Calculated properties

Crystal	Symmetry	System	Theory	Remark	Result
rhombohedral NaAg$_{2}$BiBr$_{6}$	R3, #146	substitutional zinc on the sodium site (Zn$_\text{Na}$), 1/4 substitution	r2SCAN+D3(BJ)-ATM	-	substitution energy 3.27 eV
SnSeTe	Pnma	(010) surface, 6.0 Å film	r2SCAN	-	surface energy 0.26 J/m²
monoclinic Ba$_{6}$PdAg$_{5}$	C2/m, #12	neutral silver vacancy (V$_\text{Ag}$) (next to 4 Ag, 8 Ba and 2 Pd), 36-atom supercell, elemental reference states	HSE06	doubtful: it includes the strain energy of another functional's geometry	formation energy 0.40 eV
LiCaCl3	R3c	-	HSE06	-	computed widest gap near the Fermi level 7.149 eV; computed gap between filled and empty levels 7.149 eV
IrCo4Pt	P-3m1	-	GAM	-	density of states within about 0.2 eV of the Fermi level 1.041 states/eV per atom; spin polarisation near the Fermi level -61.08 %; largest spin moment on one atom 1.913 μB
trigonal ScAgSe$_{2}$(10$\bar{1}$0) slab	P$\bar{3}$m1, #164	t$_{film}$ = 16.7 Å	PBEsol	-	computed band gap 0.51 eV
orthorhombic Hf$_{5}$ZrSn$_{2}$Ge	Amm2, #38	-	TM	-	computed band gap 0.00 eV
ZnTa2N4	Fd-3m	S substituting for N, 1 in 32	r2SCAN	-	lattice constant a 8.775 Å; mean distance from the doped site to its 4 nearest neighbours 2.425 Å; change in volume per atom 1.630 %
tetragonal RuPt$_{4}$Pd$_{3}$	I4/mmm, #139	neutral palladium on the ruthenium site (Pd$_\text{Ru}$), 32-atom supercell, elemental reference states	r2SCAN+SOC	doubtful: it includes the strain energy of another functional's geometry	formation energy -0.43 eV
triclinic Ge$_{8}$S$_{3}$Se$_{5}$	P1, #1	neutral sulfur vacancy (V$_\text{S}$) (site 1 of 2), 32-atom simulation cell	r2SCAN+rVV10	-	mean outward shift of the defect site's first shell of neighbours -0.342 Å; largest shift of a host atom 0.454 Å
wurtzite InN	P63mc	Ag substituting for In, 1 in 18	optB88-vdW	doubtful: it includes the strain energy of another functional's geometry	substitution energy 4.06 eV
orthorhombic Cu$_{3}$BiSe$_{4}$	Pmn2$_{1}$, #31	-	PBEsol	-	density of states within about 0.4 eV of the Fermi level 0.610 states/eV per atom
tetragonal Hf$_{4}$NbN$_{4}$	I4/m, #87	neutral interstitial hydrogen atom (H$_\text{i}$), 36-atom supercell, elemental reference states	LDA	doubtful: it includes the strain energy of another functional's geometry	formation energy -1.00 eV
orthorhombic Pd$_{6}$AgAlGa	Fmm2, #42	-	r2SCAN	-	volume 14.9 Å³ per atom
CaAl4	I4/mmm	(100) surface, 4.3 Å film	HSE06	-	computed band gap 0.00 eV
orthorhombic ScZr$_{5}$Rh$_{6}$(010) slab	Cmmm, #65	t$_{film}$ = 20.7 Å	HSE06	-	computed band gap 0.00 eV
tetragonal Mg$_{7}$ZnO$_{8}$	P4/mmm, #123	neutral magnesium vacancy (V$_\text{Mg}$) (site 4 of 4), 32-atom simulation cell	PBEsol	doubtful: the moment doesn't fit the electron count, so bands are partly filled on this k-mesh	net spin moment of the cell 1.657 μB; largest spin moment on one atom 0.160 μB
orthorhombic Sc$_{3}$InN$_{4}$(100) slab	Pmmn, #59	t$_{film}$ = 8.0 Å	r2SCAN	-	mean distance to the nearest neighbour 2.153 Å; distance between the film's outermost nuclei 6.543 Å; shortest distance between two atoms 2.062 Å
CoNi2Cu5	R3m	-	PET-OMat-S (machine-learned potential)	-	formation energy 0.02 eV per atom
rhombohedral Ca$_{4}$Ag$_{3}$Ge	R$\bar{3}$m, #166	substitutional bismuth on the germanium site (Bi$_\text{Ge}$), 1/4 substitution	r2SCAN	-	lattice constant a 5.176 Å; lattice constant c 25.89 Å; mean distance from the doped site to its 8 nearest neighbours 3.261 Å; change in volume per atom 1.943 %
tetragonal pentamolybdenum trisilicide	I4/mcm, #140	substitutional aluminum on the silicon site (Al$_\text{Si}$) (next to 8 Mo and 2 Si), 1/18 substitution	PET-OMAD-S (machine-learned potential)	-	substitution energy 0.80 eV
monoclinic Hf$_{2}$Zr$_{2}$S$_{5}$Te$_{3}$	Pm, #6	-	LDA	-	density of states within about 0.4 eV of the Fermi level 0.192 states/eV per atom
tetragonal TaCo$_{4}$Al$_{3}$(100) slab	I4/mmm, #139	t$_{film}$ = 6.1 Å	r2SCAN	-	density of states within about 0.2 eV of the Fermi level 0.413 states/eV per atom; spin polarisation near the Fermi level -25.20 %; largest spin moment on one atom 1.108 μB
BaHOCl	Pnma	-	HSE06	-	computed smallest direct gap 6.670 eV
ordered Rb$_{0.2}$K$_{0.8}$F(100)	C2/m	11.0 Å thick	HSE06	-	electron affinity 1.13 eV
tetragonal Nb$_{5}$W$_{4}$Mo(101) slab	P4/mmm, #123	t$_{film}$ = 12.6 Å	HSE06	doubtful: it includes the strain energy of another functional's geometry	surface energy 3.43 J/m²
tetragonal Ba$_{2}$SrSnO	P4/mmm, #123	-	AM05	-	formation energy -1.55 eV per atom
monoclinic Ba$_{3}$Sr(100) slab	C2/m, #12	t$_{film}$ = 6.1 Å	r2SCAN	doubtful	density of states within about 0.2 eV of the Fermi level 1.372 states/eV per atom
monoclinic SrCaNi$_{4}$F$_{12}$	C2/m, #12	-	CHGNet 0.3.0+D3(BJ) (machine-learned potential)	-	shear modulus (Hill average) 18.00 GPa; Young's modulus (Hill average) 48.77 GPa; highest zone-centre vibration of the computed cell 395.0 cm⁻¹; energy of mixing from SrNi2F6 and CaNi2F6 in the P-31m structure 3.975 meV/atom; Poisson's ratio (Hill average) 0.354; longitudinal speed of sound in a polycrystal 4.440 km/s
monoclinic Ge$_{5}$Si$_{7}$	P2, #3	substitutional aluminum on the germanium site (Al$_\text{Ge}$) (site 1 of 3), 1/10 substitution	r2SCAN	-	substitution energy 0.68 eV
MgSiPAs	-	(010) film, about 8 Å thick ({110} on the underlying tetragonal axes)	PBEsol	-	lattice constant a 6.556 Å; lattice constant b 6.653 Å; mean distance to the nearest neighbour 2.339 Å; height between the outermost atoms 7.069 Å
tetragonal Au$_{3}$InSb$_{2}$(100) slab	I4/mmm, #139	t$_{film}$ = 7.9 Å	PBEsol	-	work function 4.67 eV